{"compound": "Ba2Cu3P", "space_group": "Pmm2", "method": "DFT (PBEsol)", "electronic DOS in a window of about ±0.2 eV centered on the Fermi energy [states/eV per atom]": 0.413, "Hill shear modulus [GPa]": 25.37, "polycrystalline Young's modulus (Hill) [GPa]": 65.71, "intraband plasma frequency ω_p (isotropic average) [eV]": 3.351, "direction-averaged resistivity scaling figure of merit (ρ_0λ) [10⁻¹⁶ Ω m²]": 22.18, "VRH Poisson's ratio": 0.295}
{"compound": "δ1-molybdenum mononitride", "method": "DFT (PBEsol)", "θ_D from elastic constants [K]": 695.1}
{"compound": "Sn2Ge3SSe4", "space_group": "R3m", "method": "DFT (r2SCAN)", "remark": "doubtful: it relaxed to a cell whose proportions differ from the given one's by over 8%", "electron effective mass [m₀]": 0.26}
{"compound": "Br4 Ca1 I2 Th1", "space_group": "#5", "method": "r2SCAN+D3(BJ)", "highest zone-center phonon frequency of the computed cell [cm^-1]": 208.8, "excess enthalpy over a mechanical mixture of C2/m CaThI₆ and C2/m CaThBr₆ [meV atom⁻¹]": -1.576}
{"compound": "Cd1 La2 Zn1", "space_group": "#25", "method": "DFT (r2SCAN)", "E_f [eV atom⁻¹]": -0.3}
{"compound": "Al4 As3 P1", "space_group": "#156", "system": "lattice fixed to that of Ga₄PAs₃", "method": "DFT (r2SCAN)", "avg. NN distance r_NN [Å]": 2.418, "average Al-site bond length (4 nearest neighbors) [Å]": 2.431}
{"compound": "Ir1 Ti1", "space_group": "#65", "system": "(001)-plane biaxial strain: +1.5%", "method": "DFT (r2SCAN)", "unit-cell edge length a [Å]": 6.026, "lattice constant b [Å]": 6.945, "c [Å]": 2.896, "theoretical density [g/cm^3]": 13.15, "avg. NN distance r_NN [Å]": 2.672, "minimum distance from Ir to its nearest neighbors [Å]": 2.672}
{"compound": "Be1 O6 Zn5", "space_group": "#157", "method": "PET-OMat-S (machine-learned potential)", "S-wave velocity of the polycrystalline material [km/s]": 3.148, "θ_D from elastic constants [K]": 468.2}